Computed values

We ran HISS on defect complex of N_O and F near the interface of amorphous HfO2 on amorphous In2O3 (2.3 Å deep in a-In2O3, measured from interface 1) (remark: one site in one model; includes a wider rearrangement of the stack; its depth differs with its charge; an unsure charge correction; not checked against measurements) and found that its energy released on binding a free F atom, with the defect in charge state +6 both before and after is 4.35 eV.